Computed values

Within r2SCAN+rVV10, rhombohedral KPaS3 in R-3 is found to have an electron DOS mass mde of 15 m₀, a 300 K effective density of conduction-band states NC of 1.4e+21 cm⁻³, an energy separation to the next conduction band of 0.00 eV, a hole effective mass of 2.1 m₀, a hole DOS mass mdh of 2.4 m₀ and a hole effective density of states (Nv) at 300 K of 9.6e+19 cm⁻³. Within DFT-r2SCAN, tetragonal ZrNbNi2Ge4 in P4mm is found to have an average QTAIM atomic volume of Zr of 14.1 Å3, an average QTAIM atomic volume of Nb of 14.5 Å3, an average QTAIM atomic volume of Ni of 12.1 Å3 and an average QTAIM atomic volume of Ge of 17.8 Å3. orthorhombic TiW in Pmmn was studied in DFT-r2SCAN, where its ε1 at 633 nm equals -0.20 and its imaginary dielectric function ε2(633 nm) equals 23. barium tungsten oxide-II was studied in DFT-r2SCAN, where its C44 equals 29.3 GPa, its C55 equals 22.1 GPa, its C66 equals 42.5 GPa, its C15 equals -12.6 GPa, its C25 equals -17.6 GPa and its C35 equals -23.7 GPa. monoclinic NiSnF4 in C2 was studied in r2SCAN+U+rVV10, where its 2p-projected electron count per F site in the occupied bands equals 5.7 and its mean energy of the filled fluorine 2p states measured from the valence band edge equals -4.34 eV. Within DFT-r2SCAN, tetragonal Y2Ir3GaSi4 in P-4m2 is found to have a 4p-projected electron count per Ga site in the occupied bands of 2.3, an occupied Ga 4p band center relative to the Fermi level of -4.74 eV, a 3p-projected electron count per Si site in the occupied bands of 2.8 and an occupied Si 3p band center relative to the Fermi level of -4.21 eV. Within DFT-r2SCAN, cubic Pu3F8 in Pm-3m is found to have a Pu-site μ_spin magnitude (incl. SOC) of 4.59 μB and a net spin moment with SOC of 15.59 μB per formula unit. hexagonal Cu6ZnSi in P-6m2 was studied in DFT-r2SCAN, where its Cu–Cu nearest-neighbor distance equals 2.53 Å, its NN Cu–Si separation equals 2.54 Å and its NN Cu–Zn separation equals 2.55 Å. Within r2SCAN+rVV10, monoclinic ZrSn2Br8 in C2/m is found to have an electron DOS mass mde of 1.8 m₀, a 300 K effective density of conduction-band states NC of 6.1e+19 cm⁻³, an energy separation to the next conduction band of 0.35 eV, a hole effective mass of 2.1 m₀, a hole DOS mass mdh of 5.5 m₀ and a hole effective density of states (Nv) at 300 K of 3.3e+20 cm⁻³. hexagonal CaRh2Si in P63/mmc was studied in DFT-r2SCAN, where its bulk resistivity times mean free path along the axis where the product is largest equals 31.5 ×10⁻¹⁶ Ω m². triclinic Th(HSO4)2(SO4) in P-1 was studied in DFT-r2SCAN, where its electric field gradient Vzz at Th equals -11.8 ×10²¹ V/m², its EFG asymmetry parameter η at the Th site equals 0.62, its Th quadrupolar coupling constant CQ (absolute value) equals 885 MHz and its highest nuclear quadrupole resonance frequency of thorium equals 249 MHz. CrP2O6 in C2/c was studied in r2SCAN+U shifted to the HSE06 gap, where its absorption threshold for vertical transitions at α = 1 μm⁻¹ equals 4.76 eV, its calculated onset–gap separation (E_onset − E_gap) equals 0.54 eV, its absorption threshold for vertical transitions at α = 10 μm⁻¹ equals 7.38 eV, its direct absorption coefficient at 589 nm equals 0.00 per μm and its η_max of an ideal 0.5 μm thick solar cell (direct transitions only) equals 0.0 %.